First-principles data

| formula | system | method | remark | IR intensity per cell from the dynamic dipole normal to the surface [km/mol] |
|---|---|---|---|---|
| hydroxylated α-cristobalite SiO2(101) (single silanols, 4.9 OH/nm²) | band of the Si-O stretch of OH bonded to Si (2 modes per cell) at the reacting site before the step O-Ru(C5H5)* + H2O + H2O → O-Ru(OH)* + CpH + H2O (earlier: RuCp2 binds at O-H and loses Cp as CpH), A_cell = 1.6 nm² | rev-vdW-DF2 | not checked against measurements | 100 |